Simulation summary

optB86b-vdW on r²SCAN geometries run on AlSc in Pm-3m, substitutional Be on the Al site (BeAl) (remark: not checked against measurements) finished: solution energy of Be relative to bulk Be and bulk Al = 0.76 eV
r²SCAN+rVV10//rev-vdW-DF2 run on reaction Ti(C6H6)2* → Ti(cyclo[CCHCHCHCHCH])(C6H6)* + H* on Si-terminated C54-TiSi2(111) precovered with 1.7 C6H6 per nm², in-plane cell area 1.82 nm² (remark: the same calculation in rev-vdW-DF2 missed its lab check on clean surfaces' barriers; the barrier may be too low, as DFT didn't follow the whole path; it binds differently on the clean surface) finished: ΔE_TS relative to the clean surface (gas-phase reference for both) = -0.08 eV
HSE06 run on monoclinic ZrO2 in P21/c, Pt on Zr's site, charge +1, spin 1/2, about C1 symmetry, nucleus: Pt with 6 O at 1.93 to 2.10 Å, part of the defect, 1.93 Å from the atom with the most spin (remark: transition-metal guests' couplings missed their lab check; much of the isotropic part may be the PAW potential's error; the orbital term is left out, and may be large) finished: smallest-magnitude principal value of the ¹⁹⁵Pt hyperfine tensor = -413 MHz, middle-magnitude principal ¹⁹⁵Pt HFCC = -424 MHz, ¹⁹⁵Pt principal hyperfine coupling constant (largest in magnitude) = -797 MHz, core-polarisation contribution to the ¹⁹⁵Pt Fermi-contact hyperfine constant = -581 MHz
LC-ωPBE-D3(BJ)/SMD//B3LYP-D4 run on oxidation by aqueous ClO⁻ of the Si-Si bond at a (100)-like SiH2-Si edge site of the H-terminated Si10 cage model of silicon, 3 more waters included explicitly, 1 mol dm⁻³ etchant, oxidation proceeds stepwise (remark: this method missed its lab check; the change with temperature is unreliable; only the oxidant's O transfer was searched, and its Cl transfer may be much faster) finished: lg(k/s⁻¹) per bond from Eyring theory at 80 °C and c(etchant) = 1 mol/L = -1.9
r²SCAN+rVV10 run on single Cu adatom on Al(111) with Pd in a quarter of its top layer (remark: not checked against measurements; the adatom is metastable, as it's lower once it enters or rearranges the surface; a lower route may have been missed; the adatom is partly embedded, or the surface buckles under it; probably depends on the cell's size; the added element's arrangement is assumed) finished: exchange-mechanism migration barrier of the adatom at the surface = 0.370 eV
LAK on r²SCAN geometries run on amorphous In-Zn oxide (In:Zn = 2:1), O atom (bonded to 2 In and 2 Zn; to 3 In and 2 Zn without the defect; 2.98 Å from the defect) at an O vacancy (charge 0; the missing O was bonded to 3 In; nearest metals In at 1.7 Å, In at 2.3 Å, In at 2.5 Å, In at 3.0 Å and In at 3.2 Å) (remark: such values missed their lab check; a learned potential made the glass; the structure isn't a minimum in HSE06) finished: ¹⁷O quadrupole coupling C_Q (eQV_zz/h) = 3.90 MHz
HSE06 run on bixbyite In2O3 in Ia-3, Mo on In's site next to Zn on In's site, in its lowest form at each charge (remark: not checked against measurements) finished: change in charged-state formation energy at E_F = VBM, q = +2, hydrostatic ΔV/V = -1.5% = -70 meV, change in charged-state formation energy at E_F = VBM, q = +2, hydrostatic ΔV/V = +1.5% = 55 meV, formation energy relative to the unstrained crystal at -2% biaxial strain in the (001) plane, most stable orientation, defect charge +2, Fermi energy at the valence band edge = -93 meV, formation energy relative to the unstrained crystal at +2% biaxial strain in the (001) plane, most stable orientation, defect charge +2, Fermi energy at the valence band edge = 44 meV, strain-induced shift in formation energy for the lowest-energy defect orientation, uniaxial stress along [110], -1% strain, q = +2, E_F = E_VBM = -26 meV, strain-induced shift in formation energy for the lowest-energy defect orientation, uniaxial stress along [110], +1% strain, q = +2, E_F = E_VBM = -17 meV
HSE06 run on diamond-cubic Ge in Fd-3m, vacancy of Ge next to interstitial H, at the measured lattice, charge 0, spin 1/2, about Cs symmetry, nucleus: Ge with 4 Ge at 2.45 to 2.48 Å, 2.48 Å from the atom with the most spin, mean of 2 alike (remark: probably depends on the cell's size; sensitive to the k-mesh) finished: spin density integrated over the atom's Voronoi cell = 0.045 electrons, N_s↑ − N_s↓ in the atom's PAW sphere = 0.002 electrons, p-projected spin magnetization within the atom's PAW sphere = 0.019 electrons, d-projected spin magnetization within the atom's PAW sphere = 0.003 electrons
PBE0-D3(BJ)/SMD//B3LYP-D4 with no outer waters run on aqueous conversion of [WF(OH)4(H2O)]⁻ (octahedral, triplet) to [WF(OH)4]⁻ (trigonal bipyramidal, triplet), any H2O consumed or released counted as liquid water (remark: not checked against measurements) finished: standard Gibbs energy difference (products − reactants) at 25 °C = -7.3 kJ mol⁻¹
HISS run on interstitial H near the interface of Si3N4 on Si(111), 5.8 Å into the Si from interface 1, bonded to 2 Si at charge +1, bonded to 1 Si at charge -1 (remark: one site in one model; shallow levels aren't counted) finished: energetically favored charge state with E_F at the VBM of silicon = 1 e, equilibrium charge state at E_F = E_C in Si = -1 e
r²SCAN+rVV10 run on CH4 on bare t-W2N(001) (β-Mo2N structure type), molecular adsorption, coverage 0.68 nm⁻² (remark: this method missed its lab check; the surface is metastable, as it has a lower form) finished: E_ads (negative for stable adsorption) = -0.28 eV
r²SCAN+rVV10 on rev-vdW-DF2 geometries run on adsorbate-free RuAl(110), ordered monolayer of the phosphonic acid C6H7O3P (R-PO(OH)2 → RPO3* + H2, R = phenyl), Γ = 3.99 molecules nm⁻², 2/cell (remark: this kind of calculation missed its lab check; r2SCAN+rVV10's magnetism here may be an artefact; such changes were mostly too negative) finished: ΔWF upon coating = -1.39 eV